Simulation summary

According to a mean-field microkinetic model on rev-vdW-DF2 (worse than guessing on published processes), thermal ALD of Cu on Cu(111) using Cu(hfac)(cod) followed by Al(CH3)3 (doses: 10 Pa for 2 s then 100 Pa for 10 s, with 5 s purges, cod: 1,5-cyclooctadiene, hfac: hexafluoroacetylacetonate) (remark: this model missed its lab check; the precursor already loosens a ligand as it lands; the model has no sink for the precursor's carbon, so any that stays limits growth; growth, off the film's composition, with solid C favoured; the co-reactant alone keeps depositing its own metal; not yet steady) has a net GPC (Cu, 400 °C) of 5.6 atoms/nm².